DFT results

Cu2BaO4 in Pnma, orthorhombic
functional: DFT (PBEsol)
magnetic moment: 0.00 μB per atom

CsAsS2 in C2/m, monoclinic
functional: hybrid DFT (HSE06)
calculated band gap: 1.83 eV

Si2O3Cl2 in R-3, rhombohedral
functional: r2SCAN+rVV10
hole self-trapping energy: 0.66 eV
depth of the self-trapped hole's level: 1.99 eV

(211) ordered Mg0.5Zn1.5NbIr surface in I-42d, tetragonal
functional: DFT (r2SCAN)
remark: may be polar
surface energy: 2.05 J/m²

Zr2Tb4N5 in P-3m1, trigonal
functional: DFT (r2SCAN)
formation energy: -1.76 eV per atom

hexagonal SnFe
functional: DFT (r2SCAN)
largest atomic moment: 2.60 μB
magnetisation: 0.76 T
size of the spin polarisation at Fermi level: 7 %
lead of parallel spins over the best other order: 13 meV per magnetic atom
expt.: ordered moment = 1.5 μB (B35, for Fe, 77 K)

(110) Hf2Sr3BaO7S surface in Cmmm, orthorhombic
functional: DFT (r2SCAN)
surface energy: 1.05 J/m²

Zr10Pb3B16 in P-6m2
functional: DFT (r2SCAN)
formation energy: -0.90 eV per atom

Al2Ni3Mg3 in P4/mmm, tetragonal
functional: DFT (r2SCAN)
surface energy of the lowest termination of the easiest face: 0.80 J/m²
work function of the lowest termination of the easiest face: 3.64 eV

(101) Pr2LiSbO6 surface in P2_1/c, monoclinic
functional: DFT (r2SCAN)
surface energy: 1.15 J/m²

Zn8B12O25 in Amm2, orthorhombic
functional: r2SCAN+rVV10
shear modulus: 94 GPa
Young's modulus: 237 GPa

Hf3O in P6_322, hexagonal
functional: DFT (r2SCAN)
volume: 17.1 Å³ per atom